Simulation summary

CuRu4Ni3 (P2/m) was studied in hybrid DFT (HSE06), where its theoretical band gap equals 0.00 eV.
Within N12, a neutral interstitial boron atom (B_i) in Zr2PtGa3 (P63/mmc) (simulation box of 36 atoms) is found to have a mean density of states in a window of roughly ±0.4 eV centred on EF of 0.658 states/eV per atom.
Within HISS, Mo3S5Te (Cm) is found to have an electron band mass of 0.58 m_0.
Within DFT (PBEsol), a neutral Co-on-Ga antisite in Y2Co2Ga (P4/mbm) (30-atom cell, from the pure elements) (remark: doubtful: it relaxed to a cell whose proportions differ from the given one's by over 8%) is found to have a ΔEf of 1.65 eV.
Pb substituting for Ga (site 2 of 2) in MnGa2O4 (I-4) (1 in 10) was studied in DFT (r2SCAN), where its theoretical widest band gap in the vicinity of the Fermi level equals 1.179 eV and its theoretical energy gap between occupied and unoccupied states equals 0.278 eV.
Within DFT (PBEsol), ordered PbSe0.5Te0.5 (P4/nmm) is found to have an atomic volume of 31.0 Å³ per atom.
Within SevenNet-l3i5 (machine-learned potential), ordered Sc3Al0.5Ga0.5O (Fmmm) is found to have an atomic volume of 17.2 Å³ per atom.
ordered InSb0.25P0.75 (P-43m) was studied in DFT (PBEsol), where its Voigt–Reuss–Hill shear modulus equals 27.11 GPa, its Young's modulus (Voigt–Reuss–Hill average) equals 70.39 GPa, its highest Gamma-point phonon wavenumber of the calculated cell equals 295.4 1/cm, its E_mix (ref. InP and InSb, both F-43m) equals 41.50 meV/atom, its Voigt-Reuss-Hill Poisson ratio ν_VRH equals 0.298 and its estimated Vickers hardness (empirical correlation) equals 4.093 GPa.
AuCd-type MoPt was studied in WC, where its theoretical band gap equals 0.00 eV.
Within DFT (r2SCAN), La3YLu4O12 (Pm) (remark: doubtful: it includes the strain energy of another functional's geometry) is found to have an E_mix (ref. LaLuO3 and YLuO3, both Pnma) of 6.093 meV/atom.
RuPt4Pd (P4/mmm) was studied in optB88-vdW (remark: doubtful: it includes the strain energy of another functional's geometry), where its formation energy from the elements equals -0.01 eV atom⁻¹.
A neutral tin vacancy (V_Sn) in Rh5Sn (Cmmm) (simulation box of 36 atoms) was studied in HSEsol, where its mean density of states in a window of roughly ±0.4 eV centred on EF equals 0.819 states/eV per atom.
Within hybrid DFT (HSE06), Cs2AgCuBr6(100) surface (I4/mmm) (d_slab = 3.7 Å) is found to have a ⟨dNN⟩ of 2.634 Å, a film thickness measured between the outermost atomic centers of 3.299 Å and a shortest interatomic distance d_min of 2.326 Å.
A neutral copper vacancy (V_Cu) in Sc4IrNiCu2 (R-3m) (32 atoms per supercell, pure elements as reference) was studied in hybrid DFT (HSE06) (remark: doubtful: it includes the strain energy of another functional's geometry), where its ΔEf equals 0.79 eV.
An oxygen-for-carbon substitution (O_C) in tetragonal YC2 (site fraction 1/16) was studied in DFT (LDA) (remark: doubtful: it includes the strain energy of another functional's geometry), where its energy of substitution equals -2.98 eV.
Within DFT (LDA), Pt2PdSn6(10-10) surface (P-3m1) (d_slab = 15.7 Å) is found to have a mean density of states in a window of roughly ±0.2 eV centred on EF of 0.470 states/eV per atom.